Simulation summary

formula  space group  case  functional  remark  result
Si(100)-(2×1), with one H on each dimer atom  -  Cl atom (bonded to Si of the surface) of reacted GeCl4 (split into Cl3Ge (on Si) and Cl (on Si)), coverage 0.85 per nm²  r2SCAN ΔSCF on r2SCAN+rVV10 geometries  its lab check passed, but had no case like this; other products may be lower  chlorine 2p3/2 ionisation energy referred to the adsorbate-free surface's vacuum level after calibration against a single measured line 203.87 eV
gaseous Zn(dmae)2  -  name: bis(2-dimethylaminoethoxo)zinc  binary-encounter-Bethe (BEB) theory on Hartree-Fock orbitals with an ωB97M-V threshold  not checked against measurements  ⟨σ_ion v⟩ for Maxwellian electrons at kT_e = 2 eV 6.1e-16 m³/s; ⟨σ_ion v⟩ for Maxwellian electrons at kT_e = 3 eV 4.8e-15 m³/s; ⟨σ_ion v⟩ for Maxwellian electrons at kT_e = 5 eV 3.2e-14 m³/s; ⟨σ_ion v⟩ for Maxwellian electrons at kT_e = 10 eV 1.8e-13 m³/s
TiN(100) (clean surface)  -  MoOCl4 adsorbed on a full inhibitor layer of acetylacetone (enol) (bound by Hacac → C5H7O2* + ½ H2; 3.4 per nm²), less one molecule per cell,, 1.78 nm² of surface per supercell  transition-state theory on r2SCAN+rVV10  not checked against measurements; its electronic state is in doubt; with estimated vibrations  Arrhenius desorption activation energy of the intact molecule at 400 °C 3.15 eV; log10(A_des / s⁻¹) for molecular desorption at 400 °C 18.9; log10 k_des (k_des in s⁻¹) for desorption of the intact molecule at 250 °C -11.4; log10 k_des (k_des in s⁻¹) for desorption of the intact molecule at 400 °C -4.7; log10 k_des (k_des in s⁻¹) for desorption of the intact molecule at 550 °C -0.4
layer of H adatoms on the (110) surface of RuAl with mixed Al-Ru termination  -  slab area 1.01 × 10⁻¹⁴ cm² per cell  rev-vdW-DF2  -  work function at an adsorbate density of 1.0 nm⁻² 4.92 eV; mean net charge per adsorbate from Bader analysis, coverage 1.0 per nm² -0.38 e; work function at an adsorbate density of 3.9 nm⁻² 4.94 eV; mean net charge per adsorbate from Bader analysis, coverage 3.9 per nm² -0.40 e; work function at an adsorbate density of 7.9 nm⁻² 5.04 eV; mean net charge per adsorbate from Bader analysis, coverage 7.9 per nm² -0.39 e
bcc Mo(110) / Y-terminated C15 Al2Y(111) junction  -  sequence from the lowest layer up, 23:6 near-coincidence of surface cells, strains within 1.5%, 9° rotation between one crystal's close-packed rows and the next's  r²SCAN  an idealized interface  d_int between the lower Mo and the upper Al2Y 2.33 Å; shortest Mo–Al bond across the interface of lower Mo and upper Al2Y 2.63 Å; shortest Mo–Y bond across the interface of lower Mo and upper Al2Y 2.57 Å
decomposition of adsorbed BH2N(C(CH3)(NCH3))(CH3) to adsorbed N,N'-dimethylacetamidinate and adsorbed BH2 over Ru(0001)  -  Me-amd: N,N'-dimethylacetamidinate  r2SCAN+rVV10//rev-vdW-DF2  the same calculation in rev-vdW-DF2 missed its lab check  E_a from the adsorbed reactant 0.94 eV; apparent activation energy relative to the gas-phase reactant -3.08 eV
Ni2LuSi2  I4/mmm  -  GGA-PBEsol  not checked against measurements  (ħω_p,a)² 21.2 eV²; squared Drude plasma frequency (ħω_p)² along c 37.7 eV²
isolated system of one neutral lithium atom and one neutral titanium atom  -  most stable electronic state found, E = 0 for the dissociated atoms  scalar-relativistic Hartree-Fock  not checked against measurements  V(r = 0.07 Å) 8454.9 eV; V(r = 0.1 Å) 5015.4 eV; V(r = 0.125 Å) 3543.0 eV; V(r = 0.15 Å) 2636.9 eV; V(r = 0.2 Å) 1601.6 eV; V(r = 0.25 Å) 1035.5 eV
one Zr atom on a free-standing 1H-MoS2 monolayer with a top-bottom S vacancy pair at the closest possible separation  -  adatom at its adsorption site, supercell with 79 sheet atoms  HSE06+rVV10 on r2SCAN+rVV10 geometries  -  HOMO level, with the atom-side vacuum level as zero -5.84 eV; E_LUMO vs. vacuum level on the side with the atom -4.08 eV
the aqueous half-reaction [MoO(H2O)5]²⁺ + e⁻ ⇌ [Mo(OH)2(H2O)4]⁺  -  -  LC-ωPBE-D3(BJ)/SMD//B3LYP-D4 with no outer waters and a literature proton hydration energy  the same calculation in ωB97M-V/SMD missed its lab check; the method's mean absolute error on like measurements is 0.44 V  standard reduction potential vs. SHE -0.02 V
amorphous Al2O3  -  reaction Al-O + H2 → Al-H + H-O of one molecule with one Al-O bond, lowest found in a search over such bonds  rev-vdW-DF2 on r2SCAN+rVV10 geometries  the same calculation in r2SCAN+rVV10 missed its lab check on reaction energies; a learned potential made the glass; the search is unsure in glasses with a metal; includes a lasting rearrangement of the glass  reaction energy relative to the gas-phase molecule and the pristine glass (negative = exothermic) 0.49 eV
a-In2O3  -  O atom (of a hydroxyl; neighbours In at 2.27 Å (which has 4 O), In at 2.32 Å (5 O), In at 2.34 Å (5 O); H at 0.993 Å; 0.99 Å from the defect) at interstitial H (charge -1; as a hydroxyl; nearest metals In at 2.6 Å, In at 2.7 Å, In at 2.8 Å, In at 2.8 Å and In at 3.1 Å)  r²SCAN  not checked against measurements; a learned potential made the glass; it may ionize in a larger cell; metals trap two of the electrons, and in HSE06 such forms are almost never as stable as charge +1; includes a lasting rearrangement of the glass; without the cell's charged background, about 0.2 eV higher per unit of positive charge; with the core hole its sign may differ  O 1s binding energy shift without final-state effects, relative to the O average in the defect-free film 0.90 eV; initial-state O 1s core-level binding energy shift relative to the same atom in the defect-free structure 0.68 eV